First-principles data

V6WO12 (R-3, no. 148), same cell size and shape as In6WO12 by PBEsol+DMFT -> largest lasting moment of a d shell in the paramagnet 1.985 μB, largest instantaneous moment of a d shell 2.158 μB